crystal	theory	d$_{min}$(Ru-Ru) [Å]
(30-34)[1-210] symmetric tilt grain boundary of hcp Ru	DFT-r2SCAN	2.28